First-principles data

| Formula | Symmetry | Case | Functional | Shortest Br···Br pair distance d_min [Å] |
|---|---|---|---|---|
| V4O9Br | P1 | far pair | DFT (PBEsol) | 3.591 |